First-principles data

[DFT (PBEsol)] CrRh (P4/mmm), (110) surface, 11.1 Å film (remark: doubtful): total magnetic moment per atom = 0.3 μB per atom
[MS-PBEl] VCo2SiGe (#63): total magnetic moment per atom = 0.5 μB per atom
[r2SCAN meta-GGA] RuCo4In3 (P4/mmm): total magnetic moment per atom = 0.8 μB per atom
[HSE03] CrGeO4 (#109), (100) slab, d_slab = 9.3 Å: total magnetic moment per atom = 0.3 μB per atom
[r2SCAN meta-GGA] Sn2NiF6 (P-3), (10-10) surface, 5.1 Å film: total magnetic moment per atom = 0.2 μB per atom
[DFT (PBEsol)] Ga3FeMg2 (#194), (10-10) slab, d_slab = 4.5 Å: total magnetic moment per atom = 0.3 μB per atom
[HSE06 hybrid DFT] CoTeO3 (#62), (001) slab, d_slab = 10.5 Å (remark: not the ground state): total magnetic moment per atom = 0.6 μB per atom
[DFT (PBEsol)] SrLaIn, (10-10) film, about 10 Å thick, with Nd for the outermost La (remark: doubtful): total magnetic moment per atom = 0.8 μB per atom